B3LYP-D4/C-PCM gives the second transition state in the aqueous cleavage of the Si-Si bond of Si(OH)2-Si on an edge of a ten-atom cage cut from silicon and capped with H, as on a (100) face (a cluster model of silicon) by water (helped by NH3) (3 further explicit waters, etchant at 1 mol/L, associative path; at this point: Si-Si breaks) a Si-Si distance (bond to the leaving group) of 2.686 Å and a magnitude of the imaginary frequency of 110 cm-1. RPBE//rev-vdW-DF2 gives Si2Cl6/IrSi(011) (b < a < c setting, Si-terminated) with 10.2 P/nm² preadsorbed (lateral cell area: 1.57 nm²) (remark: the same calculation in rev-vdW-DF2 missed its lab check on clean surfaces) an adsorption energy (negative if bound) of 0.58 eV and a change in adsorption energy from the clean surface (positive if weaker) of 0.17 eV. r²SCAN predicts that a Ga dangling bond (backed by three N) with added Br near the interface of Si3N4 on the polar faces of GaN (0.6 Å into the GaN from interface 1, the Ga face, (0001), of GaN against Si3N4) (remark: one site in one model; the site was built around H, so may be tight; a lower structure may be missing; the passivant also bonds to other atoms; not checked against measurements) has a binding energy (positive if bound) relative to a free Br atom (charge 0 before and after) of 2.16 eV and a binding energy (positive if bound) relative to a free Br atom (Fermi level at mid-gap of GaN) of 1.37 eV. PBEsol ΔSCF on HSE06 geometries predicts that an Al atom (bonded to 5 O at 1.75 to 1.96 Å; bonded to the added O; 2.8 Å into the amorphous Al2SiO5 from the interface at the Ga face (0001) of GaN) at a Ga dangling bond (backed by three N) with added OH (charge 0; 0.2 Å into the amorphous Al2SiO5 from the interface at the Ga face (0001) of GaN) in a stack of Al2SiO5 on GaN(0001) (remark: atoms' shifts narrowly missed their lab check; one small model of the interface; the frozen core made Al's shifts 12% off in test molecules) has a core-level Al 2p binding-energy shift (relative to the same atom without the defect) of 0.33 eV, an initial-state part of the Al 2p shift (relative to the same atom without the defect) of 0.39 eV and a final-state (screening) part of the Al 2p shift (relative to the same atom without the defect) of -0.06 eV. PBEsol predicts that adsorbed atomic N on the (110) surface of RuAl (Pm-3m) (unreconstructed, with the step along [1-11], on the vicinal (5 4 -1) surface with terraces 10.9 Å wide, one N per 10.3 Å of step, with N at the step, bonded to 1 Ru of the step's edge and 1 Ru of the terrace) (remark: not checked against measurements; on a coarse k-mesh; may be a saddle) has an energy above its best site at the step (the lower of its 2 distinct values) of 0.28 eV and an energy above its best site at the step (the higher of its 2 distinct values) of 0.50 eV. r2SCAN on r2SCAN+rVV10 geometries predicts that the reaction Si-O + CH3OH → Si-OCH3 + H-O of one molecule with one Si-O bond in amorphous HfSiO4 (at one 1.6 Å bond picked for a low transition state, with the attacked Si bonded to 4 O, and the leaving O to 1 Si and 1 Hf at an angle of 151° to the bond) (remark: barely checked against measurements; a learned potential made the glass; probably about 0.2 eV too low, to judge by coupled cluster on molecules; the search is unsure in glasses with a metal; the attacked bond doesn't fully break) has a transition-state energy (relative to the free gas and the empty glass) of 0.75 eV. PBEsol on HSE06 geometries gives substitutional selenium on the oxygen site (SeO) in m-zirconia (charge state -1, total spin 1/2, O site with CN = 3 (avg. O–Zr 2.09 Å), point group ≈ C1) a net spin on all the O atoms of 0.30 electrons, a net spin on all the Se atoms of 0.01 electrons and a net spin on all the Zr atoms of 0.69 electrons. r2SCAN on HSE06 geometries gives a silicon–magnesium defect pair (SiAl–MgAl) in wurtzite aluminum nitride (charge +1, spin 1/2, about C1 symmetry, nucleus: Al with 4 N at 1.89 to 1.90 Å, 2.87 Å from the atom with the most spin) (remark: rough, as it's sensitive to the k-mesh; the isotropic part lacks core polarization) an isotropic ²⁷Al hyperfine coupling a of 6.62 MHz and an axial ²⁷Al hyperfine coupling b (A∥ = a + 2b) of 0.39 MHz. r²SCAN gives a vacancy–scandium defect pair (VAl–ScAl) in θ-alumina (in the most stable geometry along its diffusion pathway) (remark: a rival form or path lies close; not checked against measurements) a relaxation volume (charge -3, Fermi level at the valence band top) of 6.1 Å³ and a relaxation volume (charge -3, Fermi level at the conduction band bottom) of -15.5 Å³. RPBE on r2SCAN geometries gives one impact of a neutral 25 eV Xe atom on bromine-terminated silicon (100) in the 2×1 reconstruction (one Br at each end of every dimer) (incident at 0° to the surface normal, trajectory 0.93 Å from Br (height 2.1 Å above the top) and 0.70 Å from a top-level Si, 0 K slab, snapshot at peak projectile force) (remark: not checked against measurements; one trajectory, not a mean) a potential energy (relative to the slab at rest and the projectile far away) of 9.46 eV. HISS + transition-state theory with r2SCAN prefactors gives interstitial H in a non-crystalline In-Ga-Zn mixed oxide (In:Ga:Zn = 1:1:4 by moles of metal) (simulation cell of 156 atoms, sample ID 4) (remark: a learned potential made the glass; the activation energy is too high, to judge by measurements) a log10 of the defect's diffusivity in cm²/s (charge +1, at 100 °C) of -16.4, a log10 of the defect's diffusivity in cm²/s (charge +1, at 200 °C) of -13.2, a log10 of the defect's diffusivity in cm²/s (charge +1, at 300 °C) of -11.2 and a log10 of the defect's diffusivity in cm²/s (charge +1, at 400 °C) of -9.8. PBEsol gives random substitution of molybdenum by ruthenium in molybdenum (Im-3m, #229) (6.0 defects per 100 lattice sites) a root-mean-square displacement of the atoms from their lattice sites of 0.03 Å and a largest principal strain against the perfect crystal at equal volume (in any cell, uncertain by up to 2 points) of 0.1 %. HSE06 on r2SCAN geometries predicts that an O atom (bonded to 4 Zn; to 5 Zn without the defect; 3.18 Å from the defect) at an O vacancy holding one H (charge +1; as H on metal; the missing O was bonded to 1 Ga and 2 Zn; nearest metals Zn at 1.7 Å, Zn at 1.9 Å, Ga at 2.4 Å, Zn at 2.8 Å and Zn at 2.8 Å) in amorphous GaZnO_x (Ga/Zn = 1/5) (remark: such values missed their lab check; a learned potential made the glass) has a quadrupole coupling C_Q of ¹⁷O of 4.55 MHz. transition-state theory on ωB97M-V//r2SCAN+rVV10 with a CCSD(T) cluster correction predicts that the reaction O-Si(OMe)3* + H2O → O-Si(OH)(OMe)2* + MeOH (co-reactant's ligand exchange; following O-H* + Si(OMe)4 → O-Si(OMe)3* + MeOH; the grafted Si is bonded to one O of the surface) on a-SiO2 surface, OH coverage 4.1 nm⁻² (lateral cell area of 1.45 nm²) (remark: r2SCAN+rVV10 missed its lab check on barriers; a higher saddle may lie on the way; one patch of a glass that a learned potential made) has a log10 of the rate of crossing the barrier in s⁻¹ (from the gas at 1 Torr, per free site, 100 °C) of -9.0, a log10 of the rate of crossing the barrier in s⁻¹ (from the gas at 1 Torr, per free site, 200 °C) of -6.9, a log10 of the rate of crossing the barrier in s⁻¹ (from the gas at 1 Torr, per free site, 300 °C) of -5.6, a log10 of the rate of crossing the barrier in s⁻¹ (from the gas at 1 Torr, per free site, 400 °C) of -4.6, a log10 of the rate constant of crossing the barrier in s⁻¹ (from the adsorbed state, 100 °C) of -3.7 and a log10 of the rate constant of crossing the barrier in s⁻¹ (from the adsorbed state, 200 °C) of -0.7. r²SCAN predicts that a fluorine–silicon defect pair (F_i–Si_C) in 4H-silicon carbide (at the k site of the C sublattice, magnetization 1 μB (charge state +2) and 0 μB (charge state +1), metastable geometry in charge state +2) (remark: one charge is never the lowest (negative U); one charge would lose its carrier to a band; such barriers missed their lab check, and real ones can be far lower) has a classical capture barrier from the configuration-coordinate curves (hole capture at charge +1) of 0.17 eV and a Marcus capture barrier (hole capture at charge +1) of 0.16 eV. HSE06 predicts that C-doped Pca2₁ Hf0.5Zr0.5O2 with C substituting on 3.12% of the anion sublattice and compensating O vacancies on 3.12% of O sites (cell and ions relaxed to zero stress, single Hf16Zr16C2O60 SQS cell) (remark: not checked against measurements) has a calculated band gap (counting any defect levels) of 3.40 eV. r²SCAN gives C on O's site in HfZrO4 (Pc) (polar orthorhombic phase, Hf and Zr in alternate (001) planes, charge +3, at a 4-fold site of O, C1 symmetry, atom: the defect's C, with 2 O, 1 Hf and 2 Zr as neighbours) a single-atom (Einstein) wavenumber (stiffest axis, with all other atoms held) of 867 cm-1, a single-atom (Einstein) wavenumber (middle axis, with all other atoms held) of 828 cm-1 and a single-atom (Einstein) wavenumber (softest axis, with all other atoms held) of 488 cm-1. PBEsol predicts that a (111)-oriented CaTiO3/CaHfO3 perovskite superlattice (layers 3 and 1 cation planes thick, unstressed P21/c cell, pseudo-cubic axes ordered a ≤ b ≤ c, one domain at 0 K, strain held fixed) (remark: the same calculation in r2SCAN+rVV10 missed its lab check; r2SCAN+rVV10 overestimates undoped CaTiO3's permittivity) has a permittivity between fields of ±1 MV/cm (normal to the layers) of 103, a polarization induced by 1 MV/cm (normal to the layers) of 9.01 μC/cm² and an energy density stored at 1 MV/cm (normal to the layers) of 4.40 J/cm³. TASK gives Hf-site Zn near the a-HfO2/a-InGaZnO4 interface (5.5 Å deep in the a-HfO2 layer measured from interface 2, bonded to 7 O) (remark: one site in one model; shallow levels aren't counted) a stable charge with the Fermi level at the VBM of amorphous InGaZnO4 of 0.00 e and a stable charge with the Fermi level at the CBM of amorphous InGaZnO4 of -2 e. harmonic transition-state theory on rev-vdW-DF2 gives the reaction Co(tmeda)Cl2* → Co(tmeda)Cl* + Cl* on Co/Si-terminated CoSi(100) precovered with 5.1 CH3 per nm² (1.56 nm² cell, tmeda: tetramethylethylenediamine) (remark: this method missed its lab check on clean surfaces' barriers; the barrier may be too high, as the path starts above the reactants' lowest state; may be too fast, as any rise to the separated fragments isn't counted) a log10 of the forward rate constant in s⁻¹ (200 °C) of 2.1, a log10 of the forward rate constant in s⁻¹ (300 °C) of 3.9, a log10 of the forward rate constant in s⁻¹ (400 °C) of 5.1 and a log10 of the reaction probability per collision from the gas (300 °C, if the layer doesn't block it) of -0.1. RPBE on rescaled r2SCAN geometries predicts that a free-standing 1.06 nm diameter [2-1-10] nanowire of Cu2Al3 (P-3m1) (25 atoms per repeat, as Al15Cu10) (remark: run without spin, though it may be magnetic) has a density of states at the Fermi level of 0.398 states/(eV atom). BEEF-vdW on rev-vdW-DF2 geometries gives an ordered monolayer of the alkyne C8H6 (R-C≡CH → RCC* + ½ H2, R = phenyl) on bare Au(111) (3.92 molecules per nm², 2 per cell) (remark: this kind of calculation missed its lab check; such changes were mostly too negative; without the herringbone reconstruction) a change in work function on coating of -1.62 eV. ωB97X-D3(BJ) predicts that the reactant complex of the gas-phase protolysis Co(tmeda)Cl2 + H2O2 → Co(tmeda)(OOH)Cl + HCl (quartet; tmeda: tetramethylethylenediamine) has an entropy at 298 K and 1 bar relative to the separated reactants of -168.1 J/(mol K), a total Hirshfeld charge on the first reactant's atoms of 0.00 e and a net spin population on the first reactant's atoms of 2.97. r²SCAN predicts that interstitial chlorine (Cl_i) in dinickel silicide (Pnma, #62) (Cl absorbed from Cl2 gas into its preferred site, coordinated to 4 Ni and 2 Si) (remark: not checked against measurements; the small cell strains the interstitial, raising its energy) has a solution energy (without zero-point energy) of 6.02 eV and a solution energy (with zero-point energy) of 6.05 eV. LC-ωPBE-D3(BJ)/SMD//B3LYP-D4 predicts that the wet chemical oxidation of the Si-Si bond of SiH2(SiH3)-SiH3 (Si cluster model) with aqueous H2SO5 (3 extra waters included explicitly, relative to the preassociated etchant at 1 M, single-step oxidation path) (remark: this method missed its lab check; the change with temperature is unreliable) has a log10 of the Eyring rate per bond in s⁻¹ (80 °C, 1 mol/L of preassociated etchant) of -10.5 and a log10 of the Eyring rate per bond in s⁻¹ (130 °C, 1 mol/L of preassociated etchant) of -8.8. RPBE//rev-vdW-DF2 predicts that H2O(ads) → OH(ads) + H(ads) on acetylacetonate-covered Ir(211) (1.6 ligands/nm²) (1.82 nm² cell, acac: acetylacetonate) (remark: the layer has a lower arrangement that the search missed; counts from the reactant's rearranged layer; the top may be too high, as its layer is in a higher form than the reactant's; the search may have missed a lower arrangement of the layer; the clean surface's cell may differ in width) has an energy of the transition state less that on the clean surface, both relative to the gas of 0.37 eV. ωB97M-V/SMD//B3LYP-D4 gives the transition state in the aqueous oxidation of the Si-H bond of Si-H at a corner of a ten-atom cage cut from silicon and capped with H, as on a (111) face (a cluster model of silicon) by H2O2 with HCl (3 further explicit waters, etchant at 1 mol/L, its parts already together, one-step oxidation; at this point: Si-O forms, H-O forms, Si-H breaks, O-O breaks and 2 H transfers) (remark: probably too high, as this functional overestimates saddles with a long O-O bond) a Si-H Wiberg bond order (bond to the leaving group) of 0.68, an intrinsic atomic orbital charge on the central Si of 0.07 e, an intrinsic atomic orbital charge on the leaving H of 0.00 e and a Si-O Wiberg bond order (forming bond) of 0.11. ωB97M-V//ωB97X-D3(BJ) predicts that the silylation channel of the gas-phase BBr3 + SiH2Cl2 reaction leading to BBr2SiHCl2 + HBr has a Eckart tunneling factor at the highest transition state (100 °C) of 1.4, a Eckart tunneling factor at the highest transition state (200 °C) of 1.2, a Eckart tunneling factor at the highest transition state (300 °C) of 1.1 and a Eckart tunneling factor at the highest transition state (400 °C) of 1.1. PW6B95-D3(BJ)//ωB97X-D3(BJ) predicts that the SnCl + SiCl4 abstraction channel of the gas-phase SnCl2 + SiCl3 reaction (remark: the same calculation in ωB97M-V missed its lab check on activation energies) has an activation enthalpy at 298 K (from separated reactants, doublet path) of -34.3 kJ/mol. HSE06 on r2SCAN+rVV10 geometries gives ZrO2 in the tetragonal P42/nmc phase with 6.25% silicon and 6.25% tin substitution on the cation sublattice (cell and ions relaxed to zero stress, single Zr28Si2Sn2O64 SQS cell) (remark: the same calculation in r2SCAN+rVV10 missed its lab check; the monoclinic phase is strongly distorted; a more distorted form of the stress-free monoclinic phase is lower) an energy relative to the monoclinic phase of -9.0 meV per formula unit. r²SCAN predicts that Ga on As's site next to Si on As's site in zinc-blende GaAs (F-43m) (in its lowest form at each charge) (remark: the spin is unsure) has a relaxation volume (charge 0) of 3.4 Å³, a slope of the formation energy with tensile biaxial strain in the (001) plane (charge 0, minimum over orientations) of -63 meV/%, a slope of the formation energy with tensile biaxial strain in the (001) plane (charge 0, maximum over orientations) of 52 meV/%, a slope of the formation energy with tensile strain under uniaxial stress along [110] (charge 0, minimum over orientations) of -65 meV/% and a slope of the formation energy with tensile strain under uniaxial stress along [110] (charge 0, maximum over orientations) of 65 meV/%. TASK predicts that a single oxygen vacancy flanked by 2 N that substitute for 2 O, near the interface of amorphous Al2O3 on amorphous InGa3Zn2O8 (0.3 angstroms inside the InGa3Zn2O8 (amorphous) from interface 1) (remark: one site in one model; involves a charge at which two N have bonded as N2 or its anion; includes a wider rearrangement of the stack; the same calculation in HSE06 missed its lab check) has a transition level above valence band of amorphous InGa3Zn2O8 (+5/+3) of 1.12 eV.